We ran HSE06@PBE on a (010)-oriented AgTlTe surface [Pnma] (4.9 Å film) and found that its conduction band minimum below the vacuum level is 3.06 eV.